formula & system & method & remark & result \\
\hline
thermal ALD of RuAl on Al-terminated RuAl(100) from RuCp2, then Al(CH3)2Cl, then H2 & doses: 10 Pa for 2 s then 100 Pa for 10 s then 100 Pa for 10 s, with 5 s purges & a mean-field microkinetic model on r²SCAN+rVV10//rev-vdW-DF2 (worse than guessing on published processes) & this model missed its lab check; the model has no sink for the precursor's carbon, so any that stays limits growth; the cycles deposit an excess of the co-reactant's metal, with solid C favoured; the co-reactant alone keeps depositing its own metal; not yet steady & net number of Al atoms deposited per unit area per cycle at 300 °C 1.2 atoms/nm²; net number of Ru atoms deposited per unit area per cycle at 300 °C 0.016 atoms/nm² \\
thermal atomic layer deposition of Al$_3$Ti from TiBr$_4$, followed by Al(CH$_3$)$_2$Cl and then H$_2$, on the Al-terminated Al$_3$Ti(110) surface & doses: 10 Pa for 2 s then 100 Pa for 10 s then 100 Pa for 10 s, with 5 s purges & a mean-field microkinetic model on optB88-vdW//rev-vdW-DF2 (worse than guessing on published processes) & this model missed its lab check; saturation is unsure, as dense layers rebuild the surface; no growth of Al3Ti, with solid TiC favoured; that may be false, as this functional puts deposition too far uphill; the outcome rests on a by-product's vapour pressure, which is very unsure & net number of Al atoms deposited per unit area per cycle at 200 °C -0.12 atoms/nm²; net number of Ti atoms deposited per unit area per cycle at 200 °C -0.041 atoms/nm² \\